DFT results

optB88-vdW//rev-vdW-DF2 predicts that the reaction PtCl2(CO)2(g) + 2 SiH3N(CH3)2(g) → PtSi(s) + 2 CH3NCH2(g) + SiCl2(g) + 2 CO(g) + 4 H2(g) (remark: this method missed its lab check, putting depositions too far uphill) has a reaction energy from total electronic energies of 2.50 eV, a Gibbs free energy change at 200 °C for gaseous reactants and products each at 1 bar of -1.85 eV, a Gibbs free energy change at 300 °C for gaseous reactants and products each at 1 bar of -2.62 eV and a Gibbs free energy change at 400 °C for gaseous reactants and products each at 1 bar of -3.40 eV. ωB97M-V//r2SCAN+rVV10 gives atomic fluorine on hydrogen-terminated germanium (110) with one hydrogen per top-layer germanium atom (coverage 0.74 per nm², reacted: HF (with H from the surface, unbound)) (remark: not checked against measurements; other products may be lower) a reactive adsorption energy from the gas (negative if exothermic) of -2.83 eV. ωB97M-V/SMD//B3LYP-D4 gives SiH(SiH3)2-SiH3 + HO2⁻ (aqueous Si–Si cleavage, O–O bond retained, Si cluster model) (3 additional explicit water molecules, 1 M etchant, associative mechanism) (remark: this method missed its lab check; the change with temperature is unreliable) a Gibbs energy of activation at 80 °C taken as the largest increase from the reactants or any preceding minimum of 93.4 kJ/mol and a decadic logarithm of the Eyring–Polanyi rate per bond in s⁻¹ at 80 °C with etchant at 1 mol dm⁻³ of -1.0. ωB97M-V/C-PCM//B3LYP-D4 predicts that Si-N bond breaking by HF(aq) in SiBN modeled as a Si(OH)3-NHBH2 cluster (3 additional explicit water molecules, 1 M etchant, associative mechanism) (remark: this method missed its lab check; the change with temperature is unreliable; ωB97M-V's Si-N barriers are far below those from measured etch rates) has a decadic logarithm of the Eyring–Polanyi rate per bond in s⁻¹ at 80 °C with etchant at 1 mol dm⁻³ of -0.6. r2SCAN+rVV10 gives the reaction C2H5O* + H2O → EtOH + OH* at a full inhibitor layer of ethanol (bound by EtOH → C2H5O* + ½ H2; 4.7 per nm²) on clean (111) surface of copper (lateral cell area: 1.48 nm²) (remark: this method missed its lab check on layers' densities and losses) a transition-state energy relative to the separated reactants of -0.16 eV, a final-state energy with products adsorbed, relative to reactants at infinite separation of -0.29 eV, an E(separated products) − E(separated reactants) of 0.48 eV and an E_des of the gaseous product of 0.78 eV. CCSD(T)//ωB97X-D3(BJ) gives gas-phase negative ion formation via e⁻ + IrFCl → IrF + Cl⁻ (remark: not checked against measurements; includes a large, rough spin-orbit shift) a thermodynamic threshold (T = 0 K) of 0.59 eV. r2SCAN+rVV10 gives H2 adsorbed on a full inhibitor layer of acetic acid (bound by AcOH + OH* → C2H3O2* + H2O; 5.6 per nm²) on Cu2O(100) with 5.6 bridging OH per nm² (a model of copper's native oxide) (1.43 nm² cell) (remark: this method missed its lab check on layers' densities and losses; the reference surface relaxed to a lower form) an E_ads of the molecule (negative = bound) of -0.05 eV. PBEsol ΔSCF on r2SCAN geometries gives an O atom (bonded to 3 Hf at 1.95 to 2.19 Å; 2.3 Å from the defect's centre; 3.9 Å into the amorphous HfO2 from the electrode's outer plane) at interstitial O (1.7 Å into the amorphous HfO2 from the electrode's outer plane) in a stack of amorphous HfO2 layer between (001)-oriented TiN electrodes (remark: atoms' shifts narrowly missed their lab check; one small model of the interface; the stack has a lower, rebuilt form; includes a wider rearrangement of the stack; atoms move off their sites) an EB(O 1s, with defect) − EB(O 1s, same atom without defect) of -0.40 eV, an initial-state term of ΔEB(O 1s) relative to the same atom in the defect-free model of -0.74 eV and a ΔEB^final(O 1s), screening term only, vs. the same atom without the defect of 0.34 eV. PBEsol on rescaled r2SCAN geometries gives a free-standing 0.47 nm diameter [111] nanowire of Au (Fm-3m) (7 atoms per repeat) (remark: not checked against measurements) an energy per atom relative to the bulk crystal at 0 K of 1.362 eV atom⁻¹ and an effective surface energy γ_eff at 0 K (excess energy per nominal area) of 1.49 J m⁻². DD-PBE0 on HSE06 geometries gives the complex formed by an iron interstitial defect and a hydrogen interstitial defect in silicon (charge +1, spin 1, about Cs symmetry, nucleus: Si with 1 H at 1.64 Å, 4 Si at 2.36 to 2.55 Å and 1 Fe at 2.44 Å, 2.44 Å from the atom with the most spin) a site spin magnetisation (Voronoi-cell integration) of -0.036 electrons. PBEsol predicts that B3-type ZnO with Mg at 8.33% cation-site occupancy (zero external stress, random alloy modelled by one Zn44Mg4O48 SQS) (remark: the same calculation in HSE06 missed its lab check) has a calculated bandgap (counting any defect levels) of 0.80 eV. r2SCAN+rVV10//rev-vdW-DF2 gives the reaction Mo((CH3)3CN)(N(CH3)2)* → Mo((CH3)3CN)* + N(CH3)2* on Si-terminated tetragonal MoSi2(112) (remark: the same calculation in rev-vdW-DF2 missed its lab check; only an estimate, as no saddle converged) a forward barrier Ea,fwd, referenced to the adsorbed reactant of 0.92 eV. r2SCAN+rVV10 predicts that a free-standing (100) film of 6 cation layers cut from monoclinic (P21/c) Hf0.5Zr0.5O2 (Hf and Zr in alternate planes, with 2 NH3 taken up on each face per 27 Å² cell) (remark: not checked against measurements) has an E_surf (mean of both faces, relative to the crystal and free NH3 at 0 K) of 0.49 J m⁻², an excess energy over the bulk monoclinic (P21/c) polymorph and free NH3 molecules at 0 K of 139.2 meV per cation and a total-energy change on adsorption per NH3 added to the pristine slab (negative if stabilizing) of -1.350 eV. optB88-vdW//rev-vdW-DF2 gives the O-transfer step from adsorbed N2O to the Mo(110) surface, N2O* → N2* + O* (remark: the same calculation in rev-vdW-DF2 missed its lab check; it probably has a faster way to split; no saddle, as the path falls straight to the products; a reactant or product has no intact minimum) a barrier along the proposed path, relative to the gas-phase reactant of -3.01 eV. PBE0-D3(BJ)//ωB97X-D3(BJ) gives gaseous Ta(NtBu)Br (name: bromo(tert-butylimido)tantalum) (remark: not checked against measurements) an anion vertical electron detachment energy (VEDE) of 1.81 eV. r2SCAN+rVV10 gives a Pt atom (in C8H13Pt; bonded to 4 C, and to 4 W of the surface) of reacted Pt(MeCp)Me3 (split into C8H13Pt (on W) and CH3 (on W)) on pristine tungsten (110) substrate (surface concentration Γ = 0.88 nm⁻²) (remark: other products may be lower) a shortest Pt-C bond distance of 2.12 Å, a max. Pt-C bond distance of 2.31 Å, a minimum adsorbate–substrate bond length d(Pt–W) of 2.65 Å, a maximum bond length r_max(Pt–W_surf) of 3.25 Å and a height h above the top non-H atom of the adsorbate-free slab of 2.1 Å.